Simulation summary

formula & symmetry & functional & remark & result \\
\hline
monoclinic CsRbSnBrCl3I2 & C2 & r²SCAN & - & energy of formation -1.53 eV per atom \\
orthorhombic BaPtInSn2 & Imm2 & PET-MAD-S 1.6 (machine-learned potential) & - & lowest optical phonon at the zone centre (negative if imaginary) 59.93 cm⁻¹ \\
tetragonal SrAuSF & P4/nmm & r²SCAN & - & energy of formation -2.10 eV per atom \\
tetragonal MgAt2 & P42/nmc & optB86b-vdW & without LO-TO splitting & top optical phonon 297 cm⁻¹ \\